First-principles data

crystal	space group	theory	remark	ΔE_mix vs. P2 HfZrTi2O8 and P2 HfZrGe2O8 [meV/atom]
HfZrTiGeO8	P2	DFT (r2SCAN)	doubtful: it includes the strain energy of another functional's geometry	-2.634